DFT results

When one impact of a neutral 25 eV He atom on fluorinated monoclinic HfO2(-111), with 18.3 F per nm² (incident along the normal, on a line that passes 1.14 Å from F 1.0 Å above the top and 1.30 Å from Hf 0.5 Å below the top, slab at 0 K, at the moment of the greatest force on the projectile) is calculated with RPBE on r2SCAN geometries (remark: not checked against measurements; one trajectory, not a mean), the E_pot relative to the resting slab plus the isolated projectile is 17.14 eV.